First-principles data

Within r²SCAN, B3N2P (I-4m2) (+0.75% biaxial strain in the (110) plane) is found to have a unit-cell parameter a of 2.791 Å, a unit-cell parameter c of 11.95 Å, a density of 3.261 g/cm^3, an average nearest-neighbour interatomic distance of 1.682 Å, a d_min(N–first shell) of 1.642 Å and a maximum distance from N to its first-shell neighbors of 1.649 Å.